Calculated properties

crystal; case; method; remark; result
a-SiO2 with a surface OH coverage of 4.1 per nm²; "reaction O-H* + RuCpEt(CO)2 → O-Ru(C5H5)(CO)2* + C2H6 (RuCpEt(CO)2 = dicarbonyl(cyclopentadienyl)(ethyl)ruthenium) at a full inhibitor layer of bis(dimethylamino)dimethylsilane (bound by SiMe2(NMe2)2 + H* → SiC4H12N* + C2H7N; 2.1 per nm²), 1.45 nm² periodic slab, gas held at 10 Pa"; transition-state theory on HSE06-D3(BJ)//r2SCAN+rVV10; "not checked against measurements; a structure isn't fully relaxed; from a constrained structure, not a true saddle; one patch of a glass that a learned potential made; the slab has a lower form; with estimated vibrations"; log10 of the rate constant from the adsorbed state in s⁻¹ at 250 °C -23.7
pristine W(110); "H2O adsorbed on a full inhibitor layer of (diethylamino)trimethylsilane (bound by SiMe3(NEt2) → SiC7H18N* + ½ H2; 2.0 per nm²), 1.48 nm² periodic slab, gas held at 10 Pa"; transition-state theory on optB88-vdW//r2SCAN+rVV10; r2SCAN+rVV10 missed its lab check on layers' densities and losses; log10 θ_eq of the intact molecule at 250 °C, neglecting reactions -9.3
TiN(111) slab with F adatoms filling all the positions that would continue the N sublattice; tetrakis(dimethylamido)hafnium adsorbed, supercell area of 0.93 nm²; transition-state theory on optB88-vdW//r2SCAN+rVV10; not checked against measurements; "decadic logarithm of the molecular desorption rate constant in s⁻¹ at 150 °C 10.0; decadic logarithm of the molecular desorption rate constant in s⁻¹ at 250 °C 11.9"
a-HfO2 with a surface OH coverage of 6.7 per nm²; "reaction [C6H4FN]H* + Hf(NMe2)4 → [C6H4FN]Hf(NMe2)3* + HNMe2 (Hf(NMe2)4 = tetrakis(dimethylamido)hafnium) at a full inhibitor layer of FC6H4NH2 (bound by FC6H4NH2 + OH* → C6H5NF* + H2O; 3.3 per nm²), less one molecule per cell,, 1.19 nm² periodic slab, gas held at 10 Pa"; transition-state theory on HSE06-D3(BJ)//r2SCAN+rVV10; "not checked against measurements; one patch of a glass that a learned potential made; with estimated vibrations"; log10 of the rate constant from the adsorbed state in s⁻¹ at 250 °C -0.6
pristine Cu(111); "reaction CoCp(CO)2 → C7H4CoO2* + H* (by C-H scission; CoCp(CO)2 = dicarbonyl(cyclopentadienyl)cobalt), supercell area of 0.88 nm²"; optB88-vdW//r2SCAN+rVV10; r2SCAN+rVV10 missed its lab check on barriers; transition-state energy relative to the separated reactants 0.46 eV
pristine Mo(110); "reaction [C5H14NSi]* + InCp → C5H5* + [C5H14NSi]In* (InCp = (cyclopentadienyl)indium) at a full inhibitor layer of (dimethylamino)trimethylsilane (bound by SiMe3(NMe2) → SiC5H14N* + ½ H2; 2.0 per nm²), 1.54 nm² periodic slab, gas held at 10 Pa"; transition-state theory on rev-vdW-DF2//r2SCAN+rVV10; "not checked against measurements; from a constrained structure, not a true saddle; with estimated vibrations"; log10 of the rate constant from the adsorbed state in s⁻¹ at 250 °C 3.8
H-terminated Si0.5Ge0.5(100)-(2×1) (one H per dimer atom); reaction Ge-H* + MoOCl4 → Ge-Cl* + MoHOCl3, supercell area of 1.22 nm²; optB88-vdW//r2SCAN+rVV10; "r2SCAN+rVV10 missed its lab check on barriers; one random arrangement of the alloy"; transition-state energy relative to the separated reactants -0.24 eV
pristine Ru(0001); "reaction [C12H28NSi]* + Ru(EtCp)2 → EtCp* + [C12H28NSi]Ru(EtCp)* (Ru(EtCp)2 = bis(ethylcyclopentadienyl)ruthenium) at a full inhibitor layer of (dimethylamino)dimethyl(octyl)silane (bound by SiMe2(nOct)(NMe2) → SiC12H28N* + ½ H2; 1.9 per nm²), less one molecule per cell,, 1.57 nm² periodic slab, gas held at 10 Pa"; transition-state theory on rev-vdW-DF2//r2SCAN+rVV10; "not checked against measurements; a structure isn't fully relaxed; from a constrained structure, not a true saddle; the reference layer relaxed to a lower form; with estimated vibrations"; log10 of the rate constant from the adsorbed state in s⁻¹ at 250 °C -26.2
(0001) surface of wurtzite CoO bearing 5.7 bridging OH groups per square nanometre, representing cobalt native oxide; "reaction C4H9O3P* + H* + H2O → BuPO3H2 + OH* at a full inhibitor layer of butylphosphonic acid (bound by BuPO3H2 → PC4H10O3* + H*; 2.8 per nm²), supercell area of 1.40 nm²"; rev-vdW-DF2//r2SCAN+rVV10; "r2SCAN+rVV10 missed its lab check on layers' densities and losses; a higher saddle may lie on the way; an unconfirmed saddle; includes a rearrangement of the surface; this method nearly closes the oxide's gap"; E_TS − E_IS, with the adsorbed state as initial state (IS) 1.28 eV
pristine Rh(111); "bis(ethylcyclopentadienyl)ruthenium adsorbed on a full inhibitor layer of aniline (bound by aniline → C6H6N* + ½ H2; 3.0 per nm²), supercell area of 0.99 nm²"; r2SCAN+rVV10; "not checked against measurements; crowded by its periodic images; r2SCAN+rVV10's magnetism here may be an artefact"; energy of molecular adsorption, with negative values meaning bound -1.17 eV